First-principles data

At the r²SCAN+rVV10 level, Zn2Au3CdMg2 (space group Immm, No. 71) shows a density of states within about 0.2 eV of the Fermi level of 0.252 states/eV per atom.
At the PBEsol level, Nb2Ba2O7 (space group C2/m, No. 12) (at 8 GPa) shows a lowest optical phonon at the zone centre (negative if imaginary) of -56.03 cm⁻¹.
At the PBEsol level, Sc2SeS (space group R-3m, No. 166) (remark: without LO-TO splitting) shows a top optical phonon of 355 cm⁻¹.
At the SCAN+rVV10 level, SrC2-II (space group C2/c, No. 15) shows a calculated band gap of 2.44 eV.
According to PBEsol, Zn2AuPtSr2Si4 (space group C222, No. 21) has a density of states within about 0.4 eV of the Fermi level of 0.277 states/eV per atom, a shear modulus (Hill average) of 53.17 GPa, a Young's modulus (Hill average) of 134.4 GPa, a highest zone-centre vibration of the computed cell of 390.9 cm⁻¹, an energy of mixing from SrAuZnSi2 and SrPtZnSi2 in the I-4m2 structure of -5.313 meV/atom and a Poisson's ratio (Hill average) of 0.264.
According to HSE06, CuRhYSi2 (space group I-4m2, No. 119) (remark: without LO-TO splitting) has a top optical phonon of 411 cm⁻¹.
According to r2SCAN, Pb2MgCrO6 (space group I4/m) has an energy of formation of -1.73 eV per atom.
At the HSE06 level, Na2LiN9 (space group C2/m) shows a calculated smallest direct gap of 5.325 eV.
According to PET-OMat-S+D3(BJ) (machine-learned potential), NbKSe2 (space group P6_3/mmc, No. 194) has a mean lattice thermal conductivity at 300 K of 8.270 W/(m K), a lattice thermal conductivity across the c axis at 300 K of 9.856 W/(m K), a lattice thermal conductivity along the c axis at 300 K of 5.098 W/(m K) and a mean lattice thermal conductivity at 300 K with a single isotope of each element of 8.531 W/(m K).
According to HSE06, Zn7HgS7Se (space group P3m1, No. 156) has a calculated smallest direct gap of 1.215 eV.
At the MACE-MPA-0 (machine-learned potential) level, Au3C (space group R-3m, No. 166) shows an energy of formation of 0.83 eV per atom.
According to PET-OMat-S+D3(BJ) (machine-learned potential), PtSn2S3Se3 (space group P3m1, No. 156) (-1.2% uniaxial strain along [0001]) has a lowest optical phonon at the zone centre (negative if imaginary) of 29.70 cm⁻¹.
At the HSE06 level, CaSn3Se4 (space group Pm-3m) shows an energy of formation of -0.85 eV per atom.
According to PBEsol+DMFT, CuPd2Pt (space group P4/mmm, No. 123) has a largest lasting moment of a d shell in the paramagnet of 0.066 μB, a largest instantaneous moment of a d shell of 0.726 μB and a mass enhancement of the quasiparticles of 1.070.
According to HSE06, Pb3GeSSe3 (space group Cm, No. 8) (on the lattice of Pb3SnSSe3) has a lowest optical phonon at the zone centre (negative if imaginary) of -51.01 cm⁻¹.
At the OFR2 level, AlSrO3 (space group Pm-3m, No. 221) (+4.5% shear strain between [110] and [001]) shows a calculated band gap of 0.00 eV.
At the HSE06 level, In3Sc2Sr (space group P4/mmm, No. 123) (on the lattice of CaSc2In3) shows a calculated band gap of 0.00 eV.
At the PBEsol level, Pb4Cd2Se5Te (space group P-3m1) (-0.75% biaxial strain in the (0001) plane) shows an energy relative to the unstrained cell of 0.768 meV/atom and a mean in-plane stress, positive in tension of -0.611 GPa.
According to HISS, Sr2Sb5As (space group Cm, No. 8) has a hole mass (harmonic mean over directions) of 0.316 m_e and an energy of mixing from SrSb3 and SrAs3 in the C2/m structure of 13.38 meV/atom.
At the rev-vdW-DF2 level, Zn5STe4 (space group R3m) (remark: doubtful: it includes the strain energy of another functional's geometry) shows an energy of formation of -0.47 eV per atom.
According to PBEsol, ZnCd2MgO4 (space group Cm, No. 8) has an energy of formation of -1.52 eV per atom.
According to HSE06+D3(BJ), UNI (space group P4/nmm, No. 129) has a net moment of 0.67 μB per atom.
According to SOGGA11, AlPdNiIn (space group F-43m) has a volume of 15.7 Å³ per atom.
According to PBEsol, PdNiTi2 (space group P4mm, No. 99) (remark: without LO-TO splitting) has a top optical phonon of 282 cm⁻¹.